First-principles data

## HfZrH4S4 [C2/m]
r²SCAN+D3(BJ) results
remark: doubtful: the cell and its end members may not have kept one structure
mixing enthalpy with respect to C2/m HfH2S2 and C2/m ZrH2S2: 0.582 meV atom⁻¹